DFT results

| Crystal | Symmetry | System | Theory | Remark | Result |
|---|---|---|---|---|---|
| InGa3AlSb5(010) | Cm | 4.4 Å thick | r2SCAN+D3(BJ) | doubtful: it includes the strain energy of another functional's geometry | surface energy γ 0.56 J m-2 |
| HfVSnS6 | Cm | nanosheet, 2 ML | r2SCAN+D3(BJ) | - | total magnetic moment per atom 0.11 μB/atom |
| SiGe2N4 | P2_1/m | Ga substitutional on Ge (site 2 of 2), site fraction 1/8 | DFT (LDA) | doubtful: the moment doesn't fit the electron count, so bands are partly filled on this k-mesh | total spin magnetic moment of the cell 0.852 μ_B; largest local magnetic moment (spin contribution) 0.088 μ_B |
| Ba7SrIr2S12 | R32 | - | DFT-r2SCAN | - | ΔEf -1.83 eV/atom |
| Zr2PtPdCu2In2 | P-4m2 | - | MS1 | - | D(E) averaged from about 0.4 eV below to about 0.4 eV above EF 0.398 states/eV per atom |
| tI32-BaGe3 | - | neutral N interstitial, 32-atom simulation cell, with respect to the elemental phases | DFT-r2SCAN | - | energy of formation 0.54 eV |
| Mg2VI6 | P-31m | - | rVV10 | - | lowest q = 0 optical phonon frequency ν_opt (minus sign if imaginary) 57.13 cm-1 |
| TiNbC2(110) | P4/mmm | 4.4 Å thick | optB88-vdW | - | D(E) averaged from about 0.2 eV below to about 0.2 eV above EF 0.392 states/eV per atom |